Calculations on tetragonal ordered AuGa0.5Al0.5Se2 (space group I-4) with r²SCAN+rVV10 yield a m*_DOS (electrons) of 0.049 m_0, an effective DOS N_c (T = 300 K) of 2.7e+17 per cm³, an energy separation to the next conduction band of 2.15 eV, a hole effective mass m_h* of 0.40 m_0, a hole DOS mass m_dh of 0.58 m_0 and a N_V (300 K) of 1.1e+19 per cm³. Calculations on monoclinic ZnFe2Se4O12 (space group Pc) with r²SCAN+U yield a m*_DOS (electrons) of 19 m_0, an effective DOS N_c (T = 300 K) of 2.1e+21 per cm³, an energy distance to the next-lowest conduction band with the same spin orientation of 0.00 eV, a hole effective mass m_h* of 6.2 m_0, a hole DOS mass m_dh of 6.7 m_0 and a N_V (300 K) of 4.3e+20 per cm³. With DFT-r2SCAN, we obtain for monoclinic Dy2Na2B2TeO10 (space group P2_1/c) a m*_DOS (electrons) of 0.70 m_0, an effective DOS N_c (T = 300 K) of 1.5e+19 per cm³, an energy separation to the next conduction band of 0.60 eV, a hole effective mass m_h* of 16 m_0, a hole DOS mass m_dh of 19 m_0 and a N_V (300 K) of 2e+21 per cm³. With r²SCAN+rVV10, we obtain for monoclinic AuYGeTe3 (space group P2_1/m) a m*_DOS (electrons) of 0.50 m_0, an effective DOS N_c (T = 300 K) of 9e+18 per cm³, an energy separation to the next conduction band of 0.26 eV, a hole effective mass m_h* of 0.42 m_0, a hole DOS mass m_dh of 1.6 m_0 and a N_V (300 K) of 5.2e+19 per cm³. Calculations on monoclinic PbNaRb3O4 (space group P2_1/c) with DFT-r2SCAN yield a m*_DOS (electrons) of 0.48 m_0, an effective DOS N_c (T = 300 K) of 8.4e+18 per cm³, an energy separation to the next conduction band of 0.88 eV, a hole effective mass m_h* of 19 m_0, a hole DOS mass m_dh of 15 m_0 and a N_V (300 K) of 1.5e+21 per cm³. With r²SCAN+rVV10, we obtain for triclinic C31H16BF13N2 (space group P1) a m*_DOS (electrons) of 6.8 m_0, an effective DOS N_c (T = 300 K) of 4.5e+20 per cm³, an energy separation to the next conduction band of 1.61 eV, a hole effective mass m_h* of 7.8 m_0, a hole DOS mass m_dh of 5.3 m_0 and a N_V (300 K) of 3.1e+20 per cm³. With r²SCAN+U, we obtain for monoclinic VTi2O5 (space group C2/c) a m*_DOS (electrons) of 2.1 m_0, an effective DOS N_c (T = 300 K) of 7.8e+19 per cm³, an energy distance to the next-lowest conduction band with the same spin orientation of 0.04 eV, a hole effective mass m_h* of 14 m_0, a hole DOS mass m_dh of 12 m_0 and a N_V (300 K) of 1e+21 per cm³. With DFT-r2SCAN, we obtain for YBiWO6 (space group P-31c) a m*_DOS (electrons) of 1.8 m_0, an effective DOS N_c (T = 300 K) of 6.1e+19 per cm³, an energy separation to the next conduction band of 0.57 eV, a hole effective mass m_h* of 0.57 m_0, a hole DOS mass m_dh of 0.56 m_0 and a N_V (300 K) of 1e+19 per cm³. With r²SCAN+U, we obtain for Mn3W(PO4)6 (space group R3) a m*_DOS (electrons) of 5.0 m_0, an effective DOS N_c (T = 300 K) of 2.8e+20 per cm³, an energy distance to the next-lowest conduction band with the same spin orientation of 0.00 eV, an energy offset to the CBM of the other spin channel of 0.17 eV, a hole effective mass m_h* of 16 m_0 and a hole DOS mass m_dh of 17 m_0. Calculations on triclinic aluminium thiophosphate (AlPS4) (space group P-1) with r²SCAN+rVV10 yield a m*_DOS (electrons) of 2.0 m_0, an effective DOS N_c (T = 300 K) of 7.2e+19 per cm³, an energy separation to the next conduction band of 0.01 eV, a hole effective mass m_h* of 1.9 m_0, a hole DOS mass m_dh of 3.6 m_0 and a N_V (300 K) of 1.7e+20 per cm³. Calculations on orthorhombic Pa2Cs2S5 (space group Cmce) with r²SCAN+rVV10 yield a m*_DOS (electrons) of 8.4 m_0, an effective DOS N_c (T = 300 K) of 6.1e+20 per cm³, an energy distance to the next-lowest conduction band with the same spin orientation of 0.00 eV, an energy offset to the CBM of the other spin channel of 0.01 eV, a hole effective mass m_h* of 4.6 m_0 and a hole DOS mass m_dh of 2.8 m_0. With r²SCAN+rVV10, we obtain for monoclinic HgPbK2I4 (space group C2/m) a m*_DOS (electrons) of 1.8 m_0, an effective DOS N_c (T = 300 K) of 5.9e+19 per cm³, an energy separation to the next conduction band of 0.60 eV, a hole effective mass m_h* of 2.6 m_0, a hole DOS mass m_dh of 5.4 m_0 and a N_V (300 K) of 3.1e+20 per cm³. Calculations on Tl3YU2Se6 (space group C2/m) with r²SCAN+rVV10 yield a m*_DOS (electrons) of 2.8 m_0, an effective DOS N_c (T = 300 K) of 1.2e+20 per cm³, an energy distance to the next-lowest conduction band with the same spin orientation of 0.00 eV, a hole effective mass m_h* of 15 m_0, a hole DOS mass m_dh of 9.0 m_0 and a N_V (300 K) of 6.7e+20 per cm³. Calculations on PbTe2 (space group Pa-3) with r²SCAN+rVV10 yield a m*_DOS (electrons) of 2.0 m_0, an effective DOS N_c (T = 300 K) of 7e+19 per cm³, an energy separation to the next conduction band of 0.14 eV, a hole effective mass m_h* of 0.21 m_0, a hole DOS mass m_dh of 0.45 m_0 and a N_V (300 K) of 7.6e+18 per cm³. With r²SCAN+rVV10, we obtain for RbPuH2Br8 (space group P-1) a m*_DOS (electrons) of 22 m_0, an effective DOS N_c (T = 300 K) of 2.7e+21 per cm³, an energy distance to the next-lowest conduction band with the same spin orientation of 0.08 eV, a hole effective mass m_h* of 4.3 m_0, a hole DOS mass m_dh of 5.6 m_0 and a N_V (300 K) of 3.3e+20 per cm³. With r²SCAN+rVV10, we obtain for cubic PmNaFr2Cl6 (space group Fm-3m) a m*_DOS (electrons) of 4.1 m_0, an effective DOS N_c (T = 300 K) of 2.1e+20 per cm³, an energy separation to the next conduction band of 0.00 eV, a hole effective mass m_h* of 2.6 m_0, a hole DOS mass m_dh of 9.8 m_0 and a N_V (300 K) of 7.7e+20 per cm³.